Compound, Space group, Case, Method, Remark, Result
yttrium scandium oxide (Y3ScO6), R-3, uniaxial strain ∥ [11-20]: -1%, HISS, -, calculated bandgap 7.02 eV
Ta2Ti2CN, P3m1, -, hybrid DFT (HSE06), -, calculated bandgap 0.00 eV
EuOF (europium oxyfluoride), R-3m, -, DFT (r2SCAN), -, lowest optical-branch frequency at the BZ center (negative for an imaginary mode) 106.9 cm⁻¹
tungsten aluminum carbide (W2AlC), P63/mmc, "(10-10) biaxial strain, ε = -1.5%", mBEEF, -, calculated bandgap 0.00 eV
PbSi2Ge2, Cm, -, PET-MAD-S 1.6 (machine-learned potential), -, lowest optical-branch frequency at the BZ center (negative for an imaginary mode) 43.18 cm⁻¹
cesium telluride (Cs2Te5), C2/m, -, DFT-PBEsol, -, G_VRH 8.78 GPa; aggregate Young's modulus Y (VRH) 22.58 GPa; isotropic Poisson ratio (VRH) 0.286; aggregate compressional wave velocity VP 2.343 km s⁻¹; transverse wave speed cT in a polycrystalline solid 1.283 km s⁻¹
Fe2Co intermetallic, P-3m1, "+3% (0001) biaxial strain, out-of-plane dimension fixed", DFT (r2SCAN), -, N(E) within ~0.2 eV of EF 0.382 states/eV per atom; spin polarization ratio near the Fermi energy -32.46 %; highest spin moment of any atom 3.007 μB; strain energy per atom 28.27 meV per atom; mean biaxial stress (tension positive) 12.43 GPa
Ac2SeSBr2, P-4m2, -, DFT-PBEsol, without LO-TO splitting, highest Γ-point phonon frequency 212 cm⁻¹
stannite-type Cu2ZnSiTe4, -, "(100) biaxial strain, ε = +2.4%", DFT (LDA), -, volume 26.4 Å3/atom
ordered Mg0.5Hg0.5Se, Pmn21, -, hybrid DFT (HSE06), without LO-TO splitting, highest Γ-point phonon frequency 261 cm⁻¹
Al3P2As, P3m1, +1.5% biaxial strain in the (0001) plane, GFN1-xTB (tight binding), -, volume 21.9 Å3/atom
Rb3K2AgBiSb, R3m, -, DFT (LDA), -, volume 36.4 Å3/atom
strontium gold germanide (Sr2Au3Ge), R-3m, "(0001) biaxial strain, ε = -1.5%", HISS, -, volume 22.8 Å3/atom
Sr2YAuO6, Fm-3m, on the lattice of Ba2YAuO6, DD-r2SCANH, -, calculated bandgap 3.83 eV
titanium platinum thallium antimonide (Ti2Pt2TlSb), I-42d, -, DFT-PBEsol, -, hole conductivity effective mass (directional harmonic mean) 0.681 mₑ; G_VRH 51.32 GPa; aggregate Young's modulus Y (VRH) 137.8 GPa; elastic modulus C11 201.5 GPa; elastic modulus C12 117.4 GPa
MnPdNi10 intermetallic, C2/m, -, DFT-PBEsol, -, volume 10.9 Å3/atom